DFT results

formula & symmetry & case & functional & remark & result \\
\hline
Ta2NbWC3 & R3m & (11-20) surface, 6.2 Å film & optPBE-vdW & doubtful: it includes the strain energy of another functional's geometry & surface energy γ 3.25 J/m2 \\
tetragonal AsBaBiCu & P4/nmm & neutral missing bismuth atom, 32-atom supercell & r²SCAN+D4 & - & D(E) averaged from about 0.4 eV below to about 0.4 eV above EF 0.557 states/eV per atom \\
6R-TaSe2 & R3m & Y substituting for Ta (site 1 of 2), 1 in 8 & r²SCAN+rVV10 & - & substitution energy E_sub -1.70 eV \\
spinel MgO4V2 & Fd-3m & chromium substitutional on magnesium, 1-in-4 replacement & GGA-PBEsol & not the ground state & substitution energy E_sub 3.37 eV \\
V2RhGa & I4/mmm & Zn substituting for Ga, 1 in 8 & HSE & - & substitution energy E_sub 0.95 eV \\
triclinic Ca2In4NO7 & P1 & two widely spaced dopants & PBE0 & doubtful: it includes the strain energy of another functional's geometry & pair interaction energy (negative = attractive) -0.029 eV \\
HfTa3V4C8 & Pm & neutral C vacancy (site 7 of 8), 32-atom cell & HSE & - & D(E) averaged from about 0.4 eV below to about 0.4 eV above EF 0.330 states/eV per atom \\
MgCd7Te8 & R3m & - & HSE & - & calculated largest eigenvalue gap in the neighborhood of the Fermi level 1.631 eV; calculated electronic gap between occupied and empty levels 1.631 eV \\
tetragonal CdP2Pb & I-42d & - & PET-MAD-S 1.6 (machine-learned potential) & - & elastic stiffness c44 31.76 GPa; frequency of the highest optical mode at Γ in the computed cell 300.9 1/cm; Voigt-Reuss-Hill Poisson ratio ν_VRH 0.324; polycrystalline P-wave velocity 3.840 km s⁻¹; vt (polycrystal) 1.961 km s⁻¹; Debye temperature from elastic constants 218.0 K \\
triclinic Ir6Ti6YZr5 & P-1 & two widely spaced dopants & vdW-DF2 & doubtful: it includes the strain energy of another functional's geometry & pair interaction energy (negative = attractive) 0.003 eV \\
cubic perovskite BaMoO3 & Pm-3m & Br substituting for O, 1 in 24 & r²SCAN & - & D(E) averaged from about 0.4 eV below to about 0.4 eV above EF 0.414 states/eV per atom \\
monoclinic ISbSe & P21/c & tellurium substitutional on iodine, 1-in-12 replacement & rev-vdW-DF2 & doubtful & net magnetic moment of the simulation cell (spin only) 0.460 μB; maximum atom-resolved spin moment 0.142 μB \\
trigonal Co8MoTa2W & P3m1 & zirconium substitutional on tantalum (next to 12 Co, 3 Ta and 1 W), 1-in-6 replacement & GGA-PBEsol & - & D(E) averaged from about 0.4 eV below to about 0.4 eV above EF 1.486 states/eV per atom; electron spin polarization in an energy window around EF -3.45 %; net magnetic moment of the simulation cell (spin only) 3.503 μB; maximum atom-resolved spin moment 0.207 μB \\
monoclinic Cd5HgS3Te3 & Cm & - & HSE & - & calculated E_gap 1.10 eV \\
rhombohedral Cr3MoNb2 & R-3m & - & HSE & - & D(E) averaged from about 0.4 eV below to about 0.4 eV above EF 0.676 states/eV per atom; ΔE_mix vs. Fd-3m NbCr2 and Fd-3m NbMo2 24.47 meV atom⁻¹ \\
orthorhombic BeS2Se2Zn3 & Cmm2 & - & GGA-PBEsol & - & bulk elastic modulus 75 GPa \\